{"formula": "Lu-Au compound LuAu2", "sg": "I4/mmm, no. 139", "xc": "PBEsol + Boltzmann transport with electron-phonon scattering", "remark": "the same calculation in r2SCAN missed its lab check", "phonon-limited resistivity at 295 K (along a) [μΩ cm]": 8.19, "phonon-limited resistivity at 295 K (along c) [μΩ cm]": 7.09, "phonon-limited resistivity at 295 K (from the conductivity's mean over directions) [μΩ cm]": 7.79, "electron mean free path at 295 K, as ρλ over the phonon-limited resistivity [nm]": 19.5}
{"formula": "1H-CaAlSi", "xc": "RPBE + Boltzmann transport with electron-phonon scattering", "remark": "the same calculation in r2SCAN missed its lab check; the phonons aren't converged", "phonon-limited resistivity at 295 K (along a) [μΩ cm]": 49.6, "phonon-limited resistivity at 295 K (along c) [μΩ cm]": 165, "phonon-limited resistivity at 295 K (from the conductivity's mean over directions) [μΩ cm]": 64.7, "electron mean free path at 295 K, as ρλ over the phonon-limited resistivity [nm]": 2.71}
{"formula": "Pt-In compound Pt2In3", "sg": "P-3m1, no. 164", "xc": "r2SCAN + Boltzmann transport with electron-phonon scattering", "remark": "this method missed its lab check", "phonon-limited resistivity at 295 K (along a) [μΩ cm]": 7.67, "phonon-limited resistivity at 295 K (along c) [μΩ cm]": 14.4, "phonon-limited resistivity at 295 K (from the conductivity's mean over directions) [μΩ cm]": 9.09, "electron mean free path at 295 K, as ρλ over the phonon-limited resistivity [nm]": 20.3}
{"formula": "tetragonal Mo5Si3", "sg": "I4/mcm, no. 140", "xc": "r2SCAN + spin-orbit coupling + Boltzmann transport", "remark": "the same calculation in r2SCAN missed its lab check; the mean free path is too short for Boltzmann transport to be reliable", "phonon-limited resistivity at 295 K (along a) [μΩ cm]": 41.2, "phonon-limited resistivity at 295 K (along c) [μΩ cm]": 49.8, "phonon-limited resistivity at 295 K (averaged over directions) [μΩ cm]": 43.8}
{"formula": "hcp Re", "sg": "P63/mmc", "xc": "RPBE + Boltzmann transport with electron-phonon scattering", "remark": "the lattice has imaginary phonons at 295 K in one or more functionals", "phonon-limited resistivity at 295 K (along a) [μΩ cm]": 16.7, "phonon-limited resistivity at 295 K (along c) [μΩ cm]": 11.6, "phonon-limited resistivity at 295 K (from the conductivity's mean over directions) [μΩ cm]": 14.6, "electron mean free path at 295 K, as ρλ over the phonon-limited resistivity [nm]": 4.22}
{"formula": "Li-Ag-In compound Li2AgIn", "sg": "F-43m, no. 216", "xc": "r2SCAN + Boltzmann transport", "remark": "this method missed its lab check", "phonon-limited resistivity at 295 K [μΩ cm]": 7.87, "phonon-limited resistivity at 373 K [μΩ cm]": 10.1, "phonon-limited resistivity at 673 K [μΩ cm]": 18.8}
{"formula": "Na-Pb compound NaPb3", "sg": "Pm-3m, no. 221", "xc": "RPBE + Boltzmann transport with electron-phonon scattering", "remark": "the same calculation in r2SCAN missed its lab check", "phonon-limited resistivity at 295 K [μΩ cm]": 35.6, "electron mean free path at 295 K, as ρλ over the phonon-limited resistivity [nm]": 3.10}
{"formula": "Mo", "sg": "Im-3m", "xc": "RPBE + Boltzmann transport", "phonon-limited resistivity at 295 K [μΩ cm]": 5.80, "phonon-limited resistivity at 373 K [μΩ cm]": 7.56, "phonon-limited resistivity at 673 K [μΩ cm]": 14.2}
{"formula": "VIr3", "sg": "Pm-3m", "xc": "PBEsol + Boltzmann transport with electron-phonon scattering", "remark": "the same calculation in r2SCAN missed its lab check", "phonon-limited resistivity at 295 K [μΩ cm]": 11.1, "electron mean free path at 295 K, as ρλ over the phonon-limited resistivity [nm]": 9.24}
{"formula": "Li2AuIn", "sg": "F-43m", "xc": "RPBE + Boltzmann transport with electron-phonon scattering", "remark": "the same calculation in r2SCAN missed its lab check; the phonons aren't converged", "phonon-limited resistivity at 295 K [μΩ cm]": 12.3, "electron mean free path at 295 K, as ρλ over the phonon-limited resistivity [nm]": 8.44}
{"formula": "Ti-Cu compound Ti2Cu", "sg": "I4/mmm, no. 139", "xc": "r2SCAN + Boltzmann transport with electron-phonon scattering", "remark": "this method missed its lab check", "phonon-limited resistivity at 295 K (along a) [μΩ cm]": 25.0, "phonon-limited resistivity at 295 K (along c) [μΩ cm]": 28.3, "phonon-limited resistivity at 295 K (from the conductivity's mean over directions) [μΩ cm]": 26.0, "electron mean free path at 295 K, as ρλ over the phonon-limited resistivity [nm]": 6.64}
{"formula": "SrCu2Si2 (strontium copper silicide)", "sg": "I4/mmm, no. 139", "xc": "RPBE + Boltzmann transport", "remark": "the same calculation in r2SCAN missed its lab check", "phonon-limited resistivity at 295 K (along a) [μΩ cm]": 12.5, "phonon-limited resistivity at 295 K (along c) [μΩ cm]": 7.78, "phonon-limited resistivity at 295 K (averaged over directions) [μΩ cm]": 10.4}
{"formula": "Al2Ti", "sg": "Cmmm", "case": "axes a < c < b", "xc": "r2SCAN + Boltzmann transport with electron-phonon scattering", "remark": "this method missed its lab check", "phonon-limited resistivity at 295 K (along a) [μΩ cm]": 11.9, "phonon-limited resistivity at 295 K (along b) [μΩ cm]": 16.7, "phonon-limited resistivity at 295 K (along c) [μΩ cm]": 22.0, "phonon-limited resistivity at 295 K (from the conductivity's mean over directions) [μΩ cm]": 15.9, "electron mean free path at 295 K, as ρλ over the phonon-limited resistivity [nm]": 11.7}
{"formula": "YCu2Si2 (yttrium copper silicide)", "sg": "I4/mmm, no. 139", "xc": "PBEsol + Boltzmann transport", "remark": "the same calculation in r2SCAN missed its lab check", "phonon-limited resistivity at 295 K (along a) [μΩ cm]": 9.42, "phonon-limited resistivity at 295 K (along c) [μΩ cm]": 8.75, "phonon-limited resistivity at 295 K (averaged over directions) [μΩ cm]": 9.18}
{"formula": "CrB-type HfPt", "case": "cell edges ordered a < c < b", "xc": "r2SCAN + Boltzmann transport with electron-phonon scattering", "remark": "this method missed its lab check; the lattice has imaginary phonons at 295 K in one or more functionals", "phonon-limited resistivity at 295 K (along a) [μΩ cm]": 13.4, "phonon-limited resistivity at 295 K (along b) [μΩ cm]": 27.5, "phonon-limited resistivity at 295 K (along c) [μΩ cm]": 22.2, "phonon-limited resistivity at 295 K (from the conductivity's mean over directions) [μΩ cm]": 19.2, "electron mean free path at 295 K, as ρλ over the phonon-limited resistivity [nm]": 8.79}
{"formula": "NaTl-type LiZn", "sg": "Fd-3m", "xc": "RPBE + Boltzmann transport with electron-phonon scattering", "remark": "the same calculation in r2SCAN missed its lab check", "phonon-limited resistivity at 295 K [μΩ cm]": 8.87, "electron mean free path at 295 K, as ρλ over the phonon-limited resistivity [nm]": 10.2}
{"formula": "Ni2B (nickel boride)", "sg": "I4/mcm, no. 140", "xc": "RPBE + Boltzmann transport", "remark": "the same calculation in r2SCAN missed its lab check", "phonon-limited resistivity at 295 K (along a) [μΩ cm]": 10.9, "phonon-limited resistivity at 295 K (along c) [μΩ cm]": 7.25, "phonon-limited resistivity at 295 K (averaged over directions) [μΩ cm]": 9.31}
{"formula": "gamma-TiAl", "sg": "P4/mmm, no. 123", "xc": "PBEsol + Boltzmann transport with electron-phonon scattering", "remark": "the same calculation in r2SCAN missed its lab check", "phonon-limited resistivity at 295 K (along a) [μΩ cm]": 16.0, "phonon-limited resistivity at 295 K (along c) [μΩ cm]": 28.9, "phonon-limited resistivity at 295 K (from the conductivity's mean over directions) [μΩ cm]": 18.8, "electron mean free path at 295 K, as ρλ over the phonon-limited resistivity [nm]": 4.52}
{"formula": "fluorite-type NiSi2", "xc": "r2SCAN + Boltzmann transport with electron-phonon scattering", "remark": "this method missed its lab check", "phonon-limited resistivity at 295 K [μΩ cm]": 11.5, "electron mean free path at 295 K, as ρλ over the phonon-limited resistivity [nm]": 12.0}
{"formula": "Cs", "sg": "Fm-3m, no. 225", "xc": "PBEsol + Boltzmann transport with electron-phonon scattering", "phonon-limited resistivity at 295 K [μΩ cm]": 23.6, "electron mean free path at 295 K, as ρλ over the phonon-limited resistivity [nm]": 12.5}
{"formula": "AuCd-type MoPt", "xc": "PBEsol + Boltzmann transport", "remark": "the same calculation in r2SCAN missed its lab check", "phonon-limited resistivity at 295 K (along a) [μΩ cm]": 17.8, "phonon-limited resistivity at 295 K (along b) [μΩ cm]": 16.1, "phonon-limited resistivity at 295 K (along c) [μΩ cm]": 35.8, "phonon-limited resistivity at 295 K (averaged over directions) [μΩ cm]": 20.5}
{"formula": "A15 Mo3Ge", "xc": "r2SCAN + spin-orbit coupling + Boltzmann transport", "remark": "the same calculation in r2SCAN missed its lab check", "phonon-limited resistivity at 295 K [μΩ cm]": 15.5, "phonon-limited resistivity at 373 K [μΩ cm]": 20.1, "phonon-limited resistivity at 673 K [μΩ cm]": 37.2}
{"formula": "PtCu3", "sg": "Pm-3m", "xc": "PBEsol + Boltzmann transport with electron-phonon scattering", "remark": "the same calculation in r2SCAN missed its lab check", "phonon-limited resistivity at 295 K [μΩ cm]": 3.33, "electron mean free path at 295 K, as ρλ over the phonon-limited resistivity [nm]": 25.9}
{"formula": "C15 Al2Sc", "xc": "r2SCAN + Boltzmann transport with electron-phonon scattering", "remark": "this method missed its lab check", "phonon-limited resistivity at 295 K [μΩ cm]": 15.9, "electron mean free path at 295 K, as ρλ over the phonon-limited resistivity [nm]": 8.69}
{"formula": "B2 TiRu", "sg": "Pm-3m, no. 221", "xc": "PBEsol + Boltzmann transport with electron-phonon scattering", "remark": "the same calculation in r2SCAN missed its lab check", "phonon-limited resistivity at 295 K [μΩ cm]": 5.04, "electron mean free path at 295 K, as ρλ over the phonon-limited resistivity [nm]": 28.9}
{"formula": "Ni-Zr-Sn compound Ni2ZrSn", "sg": "Fm-3m, no. 225", "xc": "RPBE + Boltzmann transport with electron-phonon scattering", "remark": "the same calculation in r2SCAN missed its lab check", "phonon-limited resistivity at 295 K [μΩ cm]": 57.3, "electron mean free path at 295 K, as ρλ over the phonon-limited resistivity [nm]": 2.42}
{"formula": "beta-MoB", "sg": "Cmcm", "xc": "RPBE + Boltzmann transport", "remark": "the same calculation in r2SCAN missed its lab check", "phonon-limited resistivity at 295 K (along a) [μΩ cm]": 17.3, "phonon-limited resistivity at 295 K (along b) [μΩ cm]": 13.7, "phonon-limited resistivity at 295 K (along c) [μΩ cm]": 11.7, "phonon-limited resistivity at 295 K (averaged over directions) [μΩ cm]": 13.9}
{"formula": "trigonal BaSi2", "sg": "P-3m1", "xc": "RPBE + Boltzmann transport with electron-phonon scattering", "remark": "the same calculation in r2SCAN missed its lab check", "phonon-limited resistivity at 295 K (along a) [μΩ cm]": 29.7, "phonon-limited resistivity at 295 K (along c) [μΩ cm]": 50.9, "phonon-limited resistivity at 295 K (from the conductivity's mean over directions) [μΩ cm]": 34.4, "electron mean free path at 295 K, as ρλ over the phonon-limited resistivity [nm]": 8.17}
{"formula": "D023 Al3Zr", "sg": "I4/mmm", "case": "D023 structure", "xc": "PBEsol + Boltzmann transport", "remark": "the same calculation in r2SCAN missed its lab check", "phonon-limited resistivity at 295 K (along a) [μΩ cm]": 8.09, "phonon-limited resistivity at 295 K (along c) [μΩ cm]": 16.5, "phonon-limited resistivity at 295 K (averaged over directions) [μΩ cm]": 9.75}
{"formula": "L1₁-ordered PtCu", "xc": "r2SCAN + spin-orbit coupling + Boltzmann transport", "remark": "the same calculation in r2SCAN missed its lab check", "phonon-limited resistivity at 295 K (along a) [μΩ cm]": 3.52, "phonon-limited resistivity at 295 K (along c) [μΩ cm]": 6.34, "phonon-limited resistivity at 295 K (averaged over directions) [μΩ cm]": 4.14}
{"formula": "Au-In-Ga compound Au2InGa2", "sg": "P6_3/mmc, no. 194", "xc": "RPBE + Boltzmann transport", "remark": "the same calculation in r2SCAN missed its lab check", "phonon-limited resistivity at 295 K (along a) [μΩ cm]": 15.4, "phonon-limited resistivity at 295 K (along c) [μΩ cm]": 27.8, "phonon-limited resistivity at 295 K (averaged over directions) [μΩ cm]": 18.1}
{"formula": "Nb-Au compound NbAu2", "sg": "P6/mmm, no. 191", "xc": "PBEsol + Boltzmann transport", "remark": "the same calculation in r2SCAN missed its lab check; the phonons aren't converged; the lattice has imaginary phonons at 295 K in one or more functionals", "phonon-limited resistivity at 295 K (along a) [μΩ cm]": 24.4, "phonon-limited resistivity at 295 K (along c) [μΩ cm]": 9.41, "phonon-limited resistivity at 295 K (averaged over directions) [μΩ cm]": 15.9}